Crystal & Space group & Case & Functional & Remark & Result \\
\hline
interstitial H in amorphous InGaZnO4 of low density (5.53 g/cm³) & - & 168-atom sample no. 4 & r2SCAN + transition-state theory & a learned potential made the glass; the activation energy is too high, to judge by measurements; corrected for the glass's own relaxation & log10 of the defect's diffusivity in cm²/s (charge +1, at 100 °C) -18.6; log10 of the defect's diffusivity in cm²/s (charge +1, at 200 °C) -15.0; log10 of the defect's diffusivity in cm²/s (charge +1, at 300 °C) -12.7; log10 of the defect's diffusivity in cm²/s (charge +1, at 400 °C) -11.1 \\
zincblende Si$_{0.5}$Ge$_{0.5}$ & F-43m & H$_{i}$-V$_{Ge}$, an ordered alloy, net spin 1 μB at charge 0 and 0 μB at charge -1 & r²SCAN & the same atoms are lower as another defect; the spin is unsure; a lower electronic state was found; such values missed their lab check & effective phonon energy (charge 0, along the 0/-1 configuration coordinate) 13 meV; relaxation energy (charge -1, from the geometry of charge 0) 0.29 eV; Huang Rhys factor (charge -1, from the geometry of charge 0) 21; effective phonon energy (charge -1, along the 0/-1 configuration coordinate) 14 meV \\
gas-phase protolysis TiH(CH3)Cp2 + H2 → TiH2Cp2 + CH4 & - & - & transition-state theory with Eckart tunneling on ωB97M-V//ωB97X-D3(BJ) & this method missed its lab check on rates; part of the path wasn't followed, so the barrier may be higher & log10 of the reaction probability per collision (100 °C, high-pressure limit) -11.3; log10 of the reaction probability per collision (200 °C, high-pressure limit) -10.0; log10 of the reaction probability per collision (300 °C, high-pressure limit) -9.1; log10 of the reaction probability per collision (400 °C, high-pressure limit) -8.5 \\
AlAs & F-43m & Al knock-on, bonded to 4 As, 144-atom cell at 0 K, kicked along [0.34 0.92 -1], 49° from pointing at a bonded neighbour, on a line that passes 1.0 Å from the Al atom 3.9 Å ahead, one trajectory after a recoil of 9.95 eV & r2SCAN molecular dynamics & - & potential energy over the perfect crystal's (at 37.57 fs) 5.24 eV; potential energy over the perfect crystal's (at 55.51 fs) 6.87 eV; potential energy over the perfect crystal's (at 80.81 fs) 7.62 eV; potential energy over the perfect crystal's (at 124.64 fs) 8.27 eV; potential energy over the perfect crystal's (at 183.08 fs) 7.08 eV; potential energy over the perfect crystal's (at 270.73 fs) 7.24 eV \\
amorphous In-Zn-O with In:Zn = 1:1 & - & O atom (bonded to 3 In; 3.11 Å from the defect) at an O vacancy holding two H (charge 0; as two H on metals; the missing O was bonded to 3 In and 1 Zn; nearest metals Zn at 1.9 Å, In at 2.1 Å, In at 2.2 Å, In at 2.8 Å and In at 3.0 Å) & r²SCAN & such values missed their lab check; a learned potential made the glass & quadrupole coupling C_Q of ¹⁷O 5.59 MHz; field-gradient asymmetry η 0.45 \\
amorphous SiO2 with one OH group to six Si (modelled as Si36O75H6) & - & reaction Si-O + HBr → Si-Br + H-O of one molecule with one Si-O bond, at one 1.61 Å bond picked as typical, with the attacked Si bonded to 4 O, and the leaving O to 2 Si at an angle of 156° to the bond, with the molecule beside it, before it reacts & r2SCAN+rVV10 & the glass is a bond-switching model & Bader charge of the attacked Si 3.27 e; Bader charge of the leaving O -1.64 e; Bader charge of the molecule's Br -0.14 e; Bader charge of the transferred H 0.16 e \\
amorphous Al3O3N & - & reaction Al-O + HCl → Al-Cl + H-O of one molecule with one Al-O bond, at one 1.72 Å bond picked as typical, with the attacked Al bonded to 3 O and 1 N, and the leaving O to 3 Al at angles of 109° and 144° to the bond & r2SCAN+rVV10 & this method missed its lab check on reaction energies; a learned potential made the glass; other bonds change too; the search is unsure in glasses with a metal; the molecule falls apart with no barrier; the attacked bond doesn't fully break & reaction energy (from the free gas and the empty glass, negative if favourable) 2.70 eV \\
α-cristobalite SiO$_2$(101) slab bearing 4.9 single silanols (≡Si-OH) per square nanometer of surface & - & band of the rock of CH3 bonded to C (mixed with the C-C stretch of CH3 bonded to C; rock of CH2 bonded to C and N; the 2nd highest in wavenumber of 7 such; 6 modes per cell) at the reacting site after the step O-H* + Hf(NEt2)4 → O-Hf(NEt2)3* + HNEt2, 1.6 nm² cell & rev-vdW-DF2 & not checked against measurements; the product may have lower forms & infrared intensity (per cell, field normal to the surface) 30 km/mol \\
wz-ZnS with a cation-site Mg concentration of 50% & - & stress-free, one quasi-random Zn24Mg24S48 cell & PBEsol & not checked against measurements & longitudinal sound speed along c at open circuit 6.02 km/s \\
reactant complex of the gas-phase ligand exchange Ti(N(CH3)2)2Cl2 + BH3 → TiH(N(CH3)2)2Cl + BH2Cl & - & singlet & r2SCAN-D4//ωB97X-D3(BJ) & not checked against measurements & enthalpy at 298 K relative to the separated reactants -38.3 kJ/mol \\
NbSi2 & P6222 & interstitial O, under 1 bar of O2, if no compound forms & r2SCAN+rVV10 on rescaled r2SCAN geometries & not checked against measurements; beyond the dilute limit, so only a formal value & log10 of the solubility in O atoms per host atom (100 °C) 1.6; log10 of the solubility in O atoms per host atom (400 °C) -1.2 \\
bond-breaking step that turns adsorbed SiClCH3 into adsorbed SiCH3 plus chlorine adatom on Si/Ti-terminated Ti5Si3(0001) & - & - & rev-vdW-DF2 & the program warned about an electronic state; the barrier may be too low, as DFT didn't follow the whole path; the saddle is mainly another motion than the bond's breaking & Si-Cl distance in the transition state (breaking bond) 3.06 Å; magnitude of the transition state's imaginary frequency (rigid slab) 37 cm-1; net Bader charge on the adsorbate in the transition state -1.02 e; zero-point correction to the forward barrier -0.01 eV \\
monoclinic HfO2 & P21/c & La on Hf's site next to interstitial Cu, charge -1, spin 1/2, about C1 symmetry & DD-PBE0 on HSE06 geometries & this charge is never the stable one & net spin on all the Cu atoms 0.27 electrons; net spin on all the Hf atoms 0.36 electrons; net spin on all the La atoms 0.00 electrons; net spin on all the O atoms 0.37 electrons \\
wurtzite AlN & - & Y$_{Al}$-Ca$_{Al}$, charge +1, spin 1, about Cs symmetry, nucleus: N with 4 Al at 1.85 to 1.90 Å, 2.79 Å from the atom with the most spin, mean of 2 alike & HSE06 & - & isotropic ¹⁴N hyperfine coupling a 1.97 MHz; axial ¹⁴N hyperfine coupling b (A∥ = a + 2b) 1.80 MHz; net spin on the atom (in its Voronoi cell) 0.062 electrons; net s spin on the atom (in its PAW sphere) 0.002 electrons; net p spin on the atom (in its PAW sphere) 0.047 electrons \\
A-type La$_2$O$_3$ & - & Zr$_{La}$-Si$_{La}$, charge +1, spin 1/2, about Cs symmetry, nucleus: La with 7 O at 2.40 to 2.66 Å, 4.01 Å from the atom with the most spin, mean of 2 alike & HSE06 & this charge is never the stable one & net spin on the atom (in its Voronoi cell) 0.004 electrons; net d spin on the atom (in its PAW sphere) 0.002 electrons; net f spin on the atom (in its PAW sphere) 0.001 electrons \\
N$_6$Ta$_5$ & P6$_3$/mcm & Sn$_{Ta}$ center, the lowest of the inequivalent sites & PBEsol on r2SCAN geometries & not checked against measurements & solution energy (against bulk Sn and bulk Ta) 4.54 eV \\